DFT results

Crystal & Space group & Method & Remark & Result \\
\hline
tetragonal Zn2InSn2 & I4/mmm & HSE06 & without LO-TO splitting & highest phonon wavenumber at q = 0 (without LO–TO splitting) 169 1/cm \\
tetragonal GdMnSi & P4/nmm & r²SCAN & - & DOS within ~0.2 eV of EF 0.602 states/eV per atom; spin polarization near the Fermi level -28.68 %; highest spin magnetic moment among all atomic sites 6.930 μB \\